Calculated properties

an isolated Rh atom dissolved in a-SiOₓ of composition x = 1.75 (charge: +1, configurational average over supercells) was studied in DD-PBE0 on r2SCAN geometries (remark: not checked against measurements; the glass is a bond-switching model; an electronic state is unsure), where its migration barrier over 10 Å from the lowest-energy site equals 2.72 eV. interstitial Ag in amorphous SiOCN containing 11% H (charge: 0, configurational average over supercells) was studied in DD-PBE0 on r2SCAN geometries (remark: not checked against measurements; the glass is a bond-switching model), where its migration barrier over 10 Å from the lowest-energy site equals 1.15 eV. Within HSE06 on r2SCAN geometries, an additional molybdenum atom in the amorphous ZrO2 matrix (charge: 0, configurational average over supercells) (remark: not checked against measurements; a learned potential made the glass; an electronic state is unsure) is found to have a migration barrier over 10 Å from the lowest-energy site of 3.50 eV. Within r²SCAN, an added Ir atom in a-SiCN:H (H content 39 at.%) (charge: +1, configurational average over supercells) (remark: not checked against measurements; the glass is a bond-switching model; a lower path may be missing) is found to have a migration barrier over 10 Å from the lowest-energy site of 3.56 eV. an additional iridium atom in the amorphous La2Si2O7 matrix (charge: +1, configurational average over supercells) was studied in HSE06 on r2SCAN geometries (remark: not checked against measurements; a learned potential made the glass; a lower path may be missing), where its migration barrier over 10 Å from the lowest-energy site equals 2.85 eV. an extra Rh atom in organosilicate glass (SiCOH) with one methyl group to three Si (charge +1, mean over cells) was studied in r2SCAN+rVV10 on r2SCAN geometries (remark: not checked against measurements; the glass is a bond-switching model), where its migration barrier over 10 Å from the lowest-energy site equals 0.80 eV. Within PBEsol on r2SCAN geometries, an interstitial Mo in OSG (SiCOH) (a quarter of bridging linkages CH2) (charge: 0, configurational average over supercells) (remark: not checked against measurements; the glass is a bond-switching model; a lower path may be missing) is found to have a migration barrier over 10 Å from the lowest-energy site of 2.39 eV. an additional rhodium atom in the amorphous As2Se3 matrix (charge: 0, configurational average over supercells) was studied in DD-PBE0 on r2SCAN geometries (remark: not checked against measurements; a learned potential made the glass; a lower path may be missing; the guest binds to a flaw of the glass in some cells), where its migration barrier over 10 Å from the lowest-energy site equals 1.85 eV. an additional magnesium atom in the amorphous Nb2O5 matrix (charge: +2, configurational average over supercells) was studied in DD-PBE0 on r2SCAN geometries (remark: not checked against measurements; a learned potential made the glass), where its migration barrier over 10 Å from the lowest-energy site equals 1.53 eV. Within DD-PBE0 on r2SCAN geometries, an additional nickel atom in the amorphous Ta3N5 matrix (charge: 0, configurational average over supercells) (remark: not checked against measurements; a learned potential made the glass; charge or spin leaves the guest in some cells; an electronic state is unsure) is found to have a migration barrier over 10 Å from the lowest-energy site of 1.53 eV. an extra Al atom in amorphous GeSe (charge +2, mean over cells) was studied in DD-PBE0 on r2SCAN geometries (remark: not checked against measurements; a learned potential made the glass; charge or spin leaves the guest in some cells; an electronic state is unsure; a lower path may be missing), where its migration barrier over 10 Å from the lowest-energy site equals 1.60 eV. Within HSE06 on r2SCAN geometries, an additional titanium atom in the amorphous SiO2 matrix (charge: 0, configurational average over supercells) (remark: not checked against measurements; a learned potential made the glass; may be too low, as a lower state was found; a lower path may be missing; a saddle is unconfirmed) is found to have a migration barrier over 10 Å from the lowest-energy site of 2.99 eV. Within PBEsol on r2SCAN geometries, an additional molybdenum atom in the amorphous SrTiO3 matrix (charge: +4, configurational average over supercells) (remark: not checked against measurements; a learned potential made the glass; a saddle is unconfirmed; a lower path may be missing) is found to have a migration barrier over 10 Å from the lowest-energy site of 4.83 eV. an additional tin atom in the amorphous In2O3 matrix (charge: +4, configurational average over supercells) was studied in r²SCAN (remark: not checked against measurements; a learned potential made the glass; a lower path may be missing), where its migration barrier over 10 Å from the lowest-energy site equals 3.56 eV. Within HSE06 on r2SCAN geometries, an extra manganese atom in fluorosilicate glass (SiOF) with F content of 7% (charge: 0, configurational average over supercells) (remark: not checked against measurements; the glass is a bond-switching model; charge or spin leaves the guest in some cells) is found to have a migration barrier over 10 Å from the lowest-energy site of 2.35 eV. an additional nickel atom in the amorphous La2Hf2O7 matrix (charge: +1, configurational average over supercells) was studied in DD-PBE0 on r2SCAN geometries (remark: not checked against measurements; a learned potential made the glass), where its migration barrier over 10 Å from the lowest-energy site equals 1.30 eV. Within HSE06 on r2SCAN geometries, an additional molybdenum atom in the amorphous MgAl2O4 matrix (charge: 0, configurational average over supercells) (remark: not checked against measurements; a learned potential made the glass; charge or spin leaves the guest in some cells; an electronic state is unsure; a lower path may be missing) is found to have a migration barrier over 10 Å from the lowest-energy site of 3.50 eV. Within r²SCAN, an interstitial Ag atom in a-SiC:H with 42% H (charge: 0, configurational average over supercells) (remark: not checked against measurements; the glass is a bond-switching model; charge or spin leaves the guest in some cells) is found to have a migration barrier over 10 Å from the lowest-energy site of 1.20 eV. a single Rh impurity atom in a borosilicate glass of composition four B to 15 Si (charge: +1, configurational average over supercells) was studied in PBEsol on r2SCAN geometries (remark: not checked against measurements; the glass is a bond-switching model), where its migration barrier over 10 Å from the lowest-energy site equals 0.63 eV. an additional tin atom in the amorphous Ta2O5 matrix (charge: +2, configurational average over supercells) was studied in r²SCAN (remark: not checked against measurements; a learned potential made the glass), where its migration barrier over 10 Å from the lowest-energy site equals 2.80 eV. an extra Co atom in amorphous MgSiO3 (charge +1, mean over cells) was studied in DD-PBE0 on r2SCAN geometries (remark: not checked against measurements; a learned potential made the glass), where its migration barrier over 10 Å from the lowest-energy site equals 1.71 eV. Within r²SCAN, an additional nickel atom in the amorphous LaAlO3 matrix (charge: 0, configurational average over supercells) (remark: not checked against measurements; a learned potential made the glass) is found to have a migration barrier over 10 Å from the lowest-energy site of 1.81 eV.